{"formula": "orthorhombic SrPb4Se5", "sg": "Immm", "xc": "PET-OMAD-S (machine-learned potential)", "softest optical mode frequency at q = 0 (negative if unstable) [cm-1]": 31.85}
{"formula": "hexagonal Zr6RuSn2", "sg": "P-62m", "xc": "SOGGA", "average DOS within approximately ±0.4 eV of the Fermi level [states/eV per atom]": 1.015}